Simulation summary

Nb2PZr (Cmcm, orthorhombic) was studied in r²SCAN+SOC, where its density of states within about 0.4 eV of the Fermi level equals 0.475 states/eV per atom.

Within r²SCAN+D3(BJ), F(i)^{0} in IrLaO6Sb (P312, trigonal) (27 atoms/cell) is found to have a density of states within about 0.4 eV of the Fermi level of 0.276 states/eV per atom, a spin polarisation near the Fermi level of -66.81 %, a net spin moment of the cell of 4 μB and a largest spin moment on one atom of 0.686 μB.

Within DFT-PBEsol, Au8Rh (I4/mmm, tetragonal) is found to have a density of states within about 0.4 eV of the Fermi level of 0.581 states/eV per atom.

Within DFT-r2SCAN, Pb5SSe5 (C2/m, monoclinic) is found to have a density of states within about 0.4 eV of the Fermi level of 0.535 states/eV per atom.

Pd(Rh) in Pt2Rh (I4/mmm, tetragonal) (sublattice concentration 1/9) was studied in DFT-r2SCAN, where its density of states within about 0.4 eV of the Fermi level equals 1.515 states/eV per atom.

Sb(Ir) in CaIrO3 (P6322, hexagonal) (sublattice concentration 1/6) was studied in MS0, where its density of states within about 0.4 eV of the Fermi level equals 0.407 states/eV per atom.

Within optB86b-vdW, a neutral W-on-Al antisite (site 1 of 3) in WAl3 (Pmm2) (32-atom cell) is found to have a density of states within about 0.4 eV of the Fermi level of 0.391 states/eV per atom.

Va(Mo)^{0} (site 3 of 3) in Mo3S5Se3V (P3m1, trigonal) (36 atoms/cell) was studied in DFT-r2SCAN, where its density of states within about 0.4 eV of the Fermi level equals 0.245 states/eV per atom, its spin polarisation near the Fermi level equals -11.69 %, its net spin moment of the cell equals 2.971 μB and its largest spin moment on one atom equals 0.986 μB.

Pd substituting for Ni in NiCuSn6 (R-3) (1 in 4) was studied in DFT-r2SCAN, where its density of states within about 0.4 eV of the Fermi level equals 0.418 states/eV per atom.

Within DFT-PBEsol, AuSb2Sn3 (I4/mmm, tetragonal) is found to have a density of states within about 0.4 eV of the Fermi level of 0.460 states/eV per atom.

Ag(Pt) (site 2 of 3) in Pt5Rh6Ta (Cmmm, orthorhombic) (sublattice concentration 1/15) was studied in BEEF-vdW, where its density of states within about 0.4 eV of the Fermi level equals 1.168 states/eV per atom.

Pt(Ni)^{0} (site 3 of 4) in CoFe6Ni4Pt (Cm, monoclinic) (36 atoms/cell) was studied in DFT-HSE06, where its density of states within about 0.4 eV of the Fermi level equals 0.340 states/eV per atom, its spin polarisation near the Fermi level equals -36.59 %, its net spin moment of the cell equals 70.63 μB and its largest spin moment on one atom equals 3.372 μB.